With PET-OMat-S (machine-learned potential), we obtain for BaLaCu₂As₂ in P3̄m1 a single-crystal elastic constant C44 of 35.48 GPa, a polycrystalline Poisson's ratio ν (Hill average) of 0.248, a longitudinal sound speed in the polycrystalline material of 4.193 km s⁻¹, a transverse sound velocity v_t of the polycrystalline aggregate of 2.426 km s⁻¹ and a θ_D^el of 279.6 K.